formula & symmetry & case & method & remark & result \\
\hline
GaAlN2 & P3m1 & neutral Ga interstitial, 36-atom cell & PW91 & - & computed widest band gap in the vicinity of the Fermi level 1.228 eV; computed HOMO-LUMO gap 0.225 eV \\
rhombohedral CuInSTe & R3m, rhombohedral & - & DFT (PBEsol) & - & length of lattice vector a 4.173 Å; length of lattice vector c 20.16 Å; density 5.538 g cm⁻³; mean nearest-neighbour distance 2.423 Å; shortest interatomic distance d$_{min}$ 2.288 Å \\
rhombohedral Al$_2$NP & R3m, rhombohedral & neutral interstitial Al (Al$_\text{i}$), 28-atom simulation cell, with respect to the elemental phases & PBEsol+D3(BJ) & doubtful: it includes the strain energy of another functional's geometry & formation energy E$_f$ 1.5 eV \\
trigonal ScAl$_2$N$_3$ & P$\bar{3}$m1, trigonal & S atom occupying a N lattice site (S$_\text{N}$) (next to 1 Al and 4 Sc), 1 of 18 replaced & PW91 & doubtful: the moment doesn't fit the electron count, so bands are partly filled on this k-mesh & total magnetic moment per cell 0.750 μ_B; maximum local spin moment 0.094 μ_B \\
orthorhombic TiNbO$_4$ & Cmmm, orthorhombic & (100) facet, 6.6 Å thick film & DFT (PBEsol) & - & DOS near E$_F$ (about ±0.2 eV) 0.454 states/eV per atom \\
HfSiC2 & P3m1 & (11-20) surface, 8.3 Å film & SevenNet-0 (machine-learned potential) & - & surface energy γ 1.9 J/m2 \\
monoclinic ordered In$_{0.125}$Ga$_{0.5}$Al$_{0.375}$Sb$_{0.75}$As$_{0.25}$ & Pm, monoclinic & neutral Sb monovacancy (V$_\text{Sb}$) (site 6 of 6), 32-atom simulation cell, with respect to the elemental phases & DFT (PBE) & doubtful: it includes the strain energy of another functional's geometry & formation energy E$_f$ 2.3 eV \\
HfTiBN & R3m & Na substituting for Hf, 1 in 7 & DFT (PBE) & - & length of lattice vector a 3.162 Å; length of lattice vector c 16.26 Å; average distance from the dopant site to its 6 nearest neighbors 2.374 Å; volume change per atom 0.347 % \\
orthorhombic Hf$_3$Co$_2$Ge$_3$ & Cmcm, orthorhombic & (001) facet, 6.6 Å thick film & DFT (PBE) & - & computed band gap 0.0 eV \\
tetragonal ScBSe$_3$ & I$\bar{4}$m2, tetragonal & - & r2SCAN meta-GGA & doubtful: it includes the strain energy of another functional's geometry & E$_f$ -0.8 eV/atom \\
Cs2PdI6 & I4/mmm & (100) surface, 13.8 Å film & HSE06@PBE & - & computed band gap 1.5 eV \\
CdI$_2$ & - & atomically thin sheet & HSE06 hybrid DFT & - & ionisation energy 7.1 eV \\
rhombohedral ordered Ge$_{0.1}$Si$_{0.9}$ & R3m, rhombohedral & neutral Si monovacancy (V$_\text{Si}$) (site 1 of 9), 30 atoms per supercell & DFT (PBEsol) & - & mean radial displacement of the defect's first coordination shell (positive outward) -0.372 Å; max. displacement of host atoms 0.697 Å \\
orthorhombic Fe$_2$CoNi & Cmcm, orthorhombic & (001) facet, 4.1 Å thick film & DFT (PBE) & - & surface energy γ 2.0 J/m2 \\
orthorhombic MnCoSi & Pnma, orthorhombic & (001) facet, 10.2 Å thick film & DFT (PBEsol) & - & DOS near E$_F$ (about ±0.2 eV) 0.826 states/eV per atom; near-E$_F$ spin polarization -42.97 %; maximum local spin moment 3.271 μ_B \\
tetragonal ordered CdS$_{0.5}$Se$_{0.5}$ & P4/mmm, tetragonal & I atom occupying a S lattice site (I$_\text{S}$), 1 of 8 replaced & DFT (PBE) & - & computed HOMO-LUMO gap 0.000 eV \\